Computed values

Task: estimate the HSE06 with spin–orbit coupling result for holes in YAgSn [P63mc].
Answer: Seebeck coefficient at 300 K (doping 1e+18 per cm³) -13 μV/K, Seebeck coefficient at 300 K (doping 1e+19 per cm³) -13 μV/K, Seebeck coefficient at 300 K (doping 1e+20 per cm³) -12 μV/K and Seebeck coefficient at 300 K (doping 1e+21 per cm³) 11 μV/K

Q: What does r2SCAN with spin–orbit coupling give for electrons in AgCd2InSe4 [I-42m] (remark: The undoped crystal's own electrons and holes change the coefficient by 10 μV/K or more up to 10¹⁸ per cm³ at 900 K, and the second set's often at heavier doping and lower temperature too. Those values hang on the gap, and on giving electrons and holes the same relaxation time. r2SCAN usually makes a gap too narrow. HSE06 gives these bands a gap of 1.13 eV)?
A: The Seebeck coefficient at 300 K (doping 1e+18 per cm³) is -186 μV/K and the Seebeck coefficient at 300 K (doping 1e+19 per cm³) is -61 μV/K.

Q: What does HSE06 with spin–orbit coupling give for n-type carriers in Mg₂Si₅N₈ [Cc]?
A: The Seebeck coefficient at 300 K (doping 1e+18 per cm³) is -385 μV/K, the Seebeck coefficient at 300 K (doping 1e+19 per cm³) is -196 μV/K and the Seebeck coefficient at 300 K (doping 1e+20 per cm³) is -61 μV/K.

Task: estimate the r2SCAN with spin–orbit coupling result for holes in C₁₂H₁₄O₁₆Zn₃ [P1̄] (remark: The holes are so heavy that they may hop rather than move in bands, which the calculation assumes).
Answer: Seebeck coefficient at 300 K (doping 1e+18 per cm³) 728 μV/K, Seebeck coefficient at 300 K (doping 1e+19 per cm³) 530 μV/K, Seebeck coefficient at 300 K (doping 1e+20 per cm³) 330 μV/K and Seebeck coefficient at 300 K (doping 1e+21 per cm³) 116 μV/K

Task: estimate the HSE06 with spin–orbit coupling result for holes in AgAlTeSe [Cc].
Answer: Seebeck coefficient at 300 K (doping 1e+18 per cm³) 423 μV/K, Seebeck coefficient at 300 K (doping 1e+19 per cm³) 238 μV/K, Seebeck coefficient at 300 K (doping 1e+20 per cm³) 118 μV/K and Seebeck coefficient at 300 K (doping 1e+21 per cm³) 74 μV/K

Q: What does HSE06 with spin–orbit coupling give for n-type carriers in cubic BaCl₂ [Fm3̄m]?
A: The Seebeck coefficient at 300 K (doping 1e+18 per cm³) is -567 μV/K, the Seebeck coefficient at 300 K (doping 1e+19 per cm³) is -372 μV/K, the Seebeck coefficient at 300 K (doping 1e+20 per cm³) is -192 μV/K and the Seebeck coefficient at 300 K (doping 1e+21 per cm³) is -63 μV/K.

Task: estimate the r2SCAN with spin–orbit coupling result for n-type carriers in Ga₄GeSb₂Se [I4̄2m] (remark: The undoped crystal's own electrons and holes change the coefficient by 10 μV/K or more up to 10¹⁸ per cm³ at 600 K and up to 10¹⁹ at 900 K, and the second set's often at heavier doping and lower temperature too. Those values hang on the gap, and on giving electrons and holes the same relaxation time. r2SCAN usually makes a gap too narrow. HSE06 gives these bands a gap of 0.58 eV).
Answer: Seebeck coefficient at 300 K (doping 1e+18 per cm³) -255 μV/K, Seebeck coefficient at 300 K (doping 1e+19 per cm³) -130 μV/K and Seebeck coefficient at 300 K (doping 1e+20 per cm³) -44 μV/K

Task: estimate the r2SCAN with spin–orbit coupling result for holes in TmAgSi [P6̄2m] (remark: The undoped crystal's own electrons and holes change the coefficient by 10 μV/K or more up to 10²¹ per cm³ at 300 K, up to 10²¹ at 600 K and up to 10²¹ at 900 K, and the second set's often at heavier doping and lower temperature too. Those values, of which some even have their sign reversed, hang on the overlap, and on giving electrons and holes the same relaxation time. r2SCAN can close a real gap. In the DFT code and without spin-orbit coupling, HSE06 gives these bands no gap).
Answer: Seebeck coefficient at 300 K (doping 1e+18 per cm³) -15 μV/K, Seebeck coefficient at 300 K (doping 1e+19 per cm³) -15 μV/K, Seebeck coefficient at 300 K (doping 1e+20 per cm³) -13 μV/K and Seebeck coefficient at 300 K (doping 1e+21 per cm³) 30 μV/K

Q: What does HSE06 with spin–orbit coupling give for electrons in Sr2YAlS5 [Cmc21]?
A: The Seebeck coefficient at 300 K (doping 1e+18 per cm³) is -424 μV/K, the Seebeck coefficient at 300 K (doping 1e+19 per cm³) is -232 μV/K and the Seebeck coefficient at 300 K (doping 1e+20 per cm³) is -83 μV/K.

Q: What does r2SCAN with spin–orbit coupling give for holes in MgTe [R3m]?
A: The Seebeck coefficient at 300 K (doping 1e+18 per cm³) is 556 μV/K, the Seebeck coefficient at 300 K (doping 1e+19 per cm³) is 358 μV/K, the Seebeck coefficient at 300 K (doping 1e+20 per cm³) is 172 μV/K and the Seebeck coefficient at 300 K (doping 1e+21 per cm³) is 46 μV/K.

Q: What does HSE06 with spin–orbit coupling give for electrons in ZnInAlTeSe3 [P1]?
A: The Seebeck coefficient at 300 K (doping 1e+18 per cm³) is -280 μV/K, the Seebeck coefficient at 300 K (doping 1e+19 per cm³) is -111 μV/K and the Seebeck coefficient at 300 K (doping 1e+20 per cm³) is -40 μV/K.

Q: What does r2SCAN with spin–orbit coupling give for electrons in Cs2S2 [Immm]?
A: The Seebeck coefficient at 300 K (doping 1e+18 per cm³) is -507 μV/K, the Seebeck coefficient at 300 K (doping 1e+19 per cm³) is -311 μV/K, the Seebeck coefficient at 300 K (doping 1e+20 per cm³) is -135 μV/K and the Seebeck coefficient at 300 K (doping 1e+21 per cm³) is -36 μV/K.

Task: estimate the HSE06 with spin–orbit coupling result for holes in PtSe₂ [R3̄m].
Answer: Seebeck coefficient at 300 K (doping 1e+18 per cm³) 552 μV/K, Seebeck coefficient at 300 K (doping 1e+19 per cm³) 354 μV/K, Seebeck coefficient at 300 K (doping 1e+20 per cm³) 161 μV/K and Seebeck coefficient at 300 K (doping 1e+21 per cm³) 39 μV/K

Task: estimate the r2SCAN with spin–orbit coupling result for n-type carriers in In₂SiS₃ [P1̄].
Answer: Seebeck coefficient at 300 K (doping 1e+18 per cm³) -516 μV/K, Seebeck coefficient at 300 K (doping 1e+19 per cm³) -322 μV/K, Seebeck coefficient at 300 K (doping 1e+20 per cm³) -155 μV/K and Seebeck coefficient at 300 K (doping 1e+21 per cm³) -53 μV/K

Q: What does r2SCAN with spin–orbit coupling give for holes in vacancy-ordered double perovskite Cs₂TeCl₆?
A: The Seebeck coefficient at 300 K (doping 1e+18 per cm³) is 723 μV/K, the Seebeck coefficient at 300 K (doping 1e+19 per cm³) is 524 μV/K, the Seebeck coefficient at 300 K (doping 1e+20 per cm³) is 325 μV/K and the Seebeck coefficient at 300 K (doping 1e+21 per cm³) is 121 μV/K.

Task: estimate the r2SCAN with spin–orbit coupling result for electrons in ZrGeSe3S [Cmc21] (remark: The undoped crystal's own electrons and holes change the coefficient by 10 μV/K or more up to 10¹⁸ per cm³ at 900 K, and the second set's often at heavier doping and lower temperature too. Those values hang on the gap, and on giving electrons and holes the same relaxation time. r2SCAN usually makes a gap too narrow. HSE06 gives these bands a gap of 1.24 eV).
Answer: Seebeck coefficient at 300 K (doping 1e+18 per cm³) -534 μV/K, Seebeck coefficient at 300 K (doping 1e+19 per cm³) -340 μV/K, Seebeck coefficient at 300 K (doping 1e+20 per cm³) -169 μV/K and Seebeck coefficient at 300 K (doping 1e+21 per cm³) -47 μV/K

Task: estimate the HSE06 with spin–orbit coupling result for n-type carriers in β-HgS [F4̄3m].
Answer: Seebeck coefficient at 300 K (doping 1e+18 per cm³) -129 μV/K and Seebeck coefficient at 300 K (doping 1e+19 per cm³) -44 μV/K

Task: estimate the HSE06 with spin–orbit coupling result for holes in InBF₄ [Pmn2₁].
Answer: Seebeck coefficient at 300 K (doping 1e+18 per cm³) 761 μV/K, Seebeck coefficient at 300 K (doping 1e+19 per cm³) 563 μV/K, Seebeck coefficient at 300 K (doping 1e+20 per cm³) 364 μV/K and Seebeck coefficient at 300 K (doping 1e+21 per cm³) 169 μV/K

Task: estimate the HSE06 with spin–orbit coupling result for n-type carriers in Ba₂SrS₃ [P3̄m1].
Answer: Seebeck coefficient at 300 K (doping 1e+18 per cm³) -500 μV/K, Seebeck coefficient at 300 K (doping 1e+19 per cm³) -304 μV/K, Seebeck coefficient at 300 K (doping 1e+20 per cm³) -128 μV/K and Seebeck coefficient at 300 K (doping 1e+21 per cm³) -31 μV/K

Task: estimate the HSE06 with spin–orbit coupling result for n-type carriers in LiGaSi₂O₆ clinopyroxene [C2/c].
Answer: Seebeck coefficient at 300 K (doping 1e+18 per cm³) -390 μV/K, Seebeck coefficient at 300 K (doping 1e+19 per cm³) -200 μV/K and Seebeck coefficient at 300 K (doping 1e+20 per cm³) -62 μV/K

Task: estimate the r2SCAN with spin–orbit coupling result for n-type carriers in CuNbO₃ [P2₁/c] (remark: The undoped crystal's own electrons and holes change the coefficient by 10 μV/K or more up to 10¹⁸ per cm³ at 600 K and up to 10¹⁹ at 900 K, and the second set's often at heavier doping and lower temperature too. Those values hang on the gap, and on giving electrons and holes the same relaxation time. r2SCAN usually makes a gap too narrow. HSE06 gives these bands a gap of 1.80 eV).
Answer: Seebeck coefficient at 300 K (doping 1e+18 per cm³) -553 μV/K, Seebeck coefficient at 300 K (doping 1e+19 per cm³) -356 μV/K, Seebeck coefficient at 300 K (doping 1e+20 per cm³) -176 μV/K and Seebeck coefficient at 300 K (doping 1e+21 per cm³) -82 μV/K

Q: What does HSE06 with spin–orbit coupling give for n-type carriers in β-KBiSe₂?
A: The Seebeck coefficient at 300 K (doping 1e+18 per cm³) is -350 μV/K, the Seebeck coefficient at 300 K (doping 1e+19 per cm³) is -168 μV/K and the Seebeck coefficient at 300 K (doping 1e+20 per cm³) is -58 μV/K.

Q: What does HSE06 with spin–orbit coupling give for n-type carriers in Ba₂HfSe₄ [I4/mmm]?
A: The Seebeck coefficient at 300 K (doping 1e+18 per cm³) is -428 μV/K, the Seebeck coefficient at 300 K (doping 1e+19 per cm³) is -230 μV/K and the Seebeck coefficient at 300 K (doping 1e+20 per cm³) is -56 μV/K.

Task: estimate the r2SCAN with spin–orbit coupling result for n-type carriers in Ba₃SrTa₂O₉ [P3̄m1].
Answer: Seebeck coefficient at 300 K (doping 1e+18 per cm³) -534 μV/K, Seebeck coefficient at 300 K (doping 1e+19 per cm³) -343 μV/K, Seebeck coefficient at 300 K (doping 1e+20 per cm³) -194 μV/K and Seebeck coefficient at 300 K (doping 1e+21 per cm³) -88 μV/K

Task: estimate the HSE06 with spin–orbit coupling result for n-type carriers in K₂ZnCr₄O₁₄·2H₂O [P1̄] (remark: The electrons are so heavy that they may hop rather than move in bands, which the calculation assumes).
Answer: Seebeck coefficient at 300 K (doping 1e+18 per cm³) -698 μV/K, Seebeck coefficient at 300 K (doping 1e+19 per cm³) -499 μV/K, Seebeck coefficient at 300 K (doping 1e+20 per cm³) -301 μV/K and Seebeck coefficient at 300 K (doping 1e+21 per cm³) -108 μV/K

Task: estimate the r2SCAN with spin–orbit coupling result for holes in PrTeCl [P4/nmm] (remark: The undoped crystal's own electrons and holes change the coefficient by 10 μV/K or more up to 10¹⁸ per cm³ at 600 K and up to 10¹⁹ at 900 K, and the second set's often at heavier doping and lower temperature too. Those values hang on the gap, and on giving electrons and holes the same relaxation time. r2SCAN usually makes a gap too narrow. In the DFT code and without spin-orbit coupling, HSE06 gives these bands a gap of 1.01 eV).
Answer: Seebeck coefficient at 300 K (doping 1e+18 per cm³) 401 μV/K, Seebeck coefficient at 300 K (doping 1e+19 per cm³) 214 μV/K, Seebeck coefficient at 300 K (doping 1e+20 per cm³) 88 μV/K and Seebeck coefficient at 300 K (doping 1e+21 per cm³) 22 μV/K

Q: What does r2SCAN with spin–orbit coupling give for holes in Ag2ZnO4 [I41/a] (remark: The undoped crystal's own electrons and holes change the coefficient by 10 μV/K or more up to 10¹⁹ per cm³ at 900 K, and the second set's often at heavier doping and lower temperature too. Those values, of which some even have their sign reversed, hang on the gap, and on giving electrons and holes the same relaxation time. r2SCAN usually makes a gap too narrow. HSE06 gives these bands a gap of 2.18 eV)?
A: The Seebeck coefficient at 300 K (doping 1e+18 per cm³) is 739 μV/K, the Seebeck coefficient at 300 K (doping 1e+19 per cm³) is 541 μV/K, the Seebeck coefficient at 300 K (doping 1e+20 per cm³) is 343 μV/K and the Seebeck coefficient at 300 K (doping 1e+21 per cm³) is 152 μV/K.

Task: estimate the r2SCAN with spin–orbit coupling result for n-type carriers in Ge(TeO₃)₂ [P2₁/c].
Answer: Seebeck coefficient at 300 K (doping 1e+18 per cm³) -689 μV/K, Seebeck coefficient at 300 K (doping 1e+19 per cm³) -491 μV/K, Seebeck coefficient at 300 K (doping 1e+20 per cm³) -297 μV/K and Seebeck coefficient at 300 K (doping 1e+21 per cm³) -111 μV/K

Q: What does r2SCAN with spin–orbit coupling give for holes in Ba₃AsN [C2/m]?
A: The Seebeck coefficient at 300 K (doping 1e+18 per cm³) is 367 μV/K, the Seebeck coefficient at 300 K (doping 1e+19 per cm³) is 183 μV/K, the Seebeck coefficient at 300 K (doping 1e+20 per cm³) is 64 μV/K and the Seebeck coefficient at 300 K (doping 1e+21 per cm³) is 62 μV/K.

Task: estimate the HSE06 with spin–orbit coupling result for n-type carriers in Ba₂VO₂F₅ [P1̄] (remark: The electrons are so heavy that they may hop rather than move in bands, which the calculation assumes).
Answer: Seebeck coefficient at 300 K (doping 1e+18 per cm³) -778 μV/K, Seebeck coefficient at 300 K (doping 1e+19 per cm³) -579 μV/K, Seebeck coefficient at 300 K (doping 1e+20 per cm³) -380 μV/K and Seebeck coefficient at 300 K (doping 1e+21 per cm³) -176 μV/K

Task: estimate the r2SCAN with spin–orbit coupling result for holes in BaPtS₂ [Cmcm] (remark: The undoped crystal's own electrons and holes change the coefficient by 10 μV/K or more up to 10¹⁹ per cm³ at 300 K, up to 10²⁰ at 600 K and up to 10²⁰ at 900 K, and the second set's often at heavier doping and lower temperature too. Those values, of which some even have their sign reversed, hang on the gap, and on giving electrons and holes the same relaxation time. r2SCAN usually makes a gap too narrow. HSE06 gives these bands a gap of 0.92 eV).
Answer: Seebeck coefficient at 300 K (doping 1e+18 per cm³) 252 μV/K, Seebeck coefficient at 300 K (doping 1e+19 per cm³) 428 μV/K, Seebeck coefficient at 300 K (doping 1e+20 per cm³) 244 μV/K and Seebeck coefficient at 300 K (doping 1e+21 per cm³) 69 μV/K

Q: What does HSE06 with spin–orbit coupling give for n-type carriers in InSbTe₂ [R3m]?
A: The Seebeck coefficient at 300 K (doping 1e+18 per cm³) is -10 μV/K, the Seebeck coefficient at 300 K (doping 1e+19 per cm³) is -24 μV/K, the Seebeck coefficient at 300 K (doping 1e+20 per cm³) is -56 μV/K and the Seebeck coefficient at 300 K (doping 1e+21 per cm³) is -40 μV/K.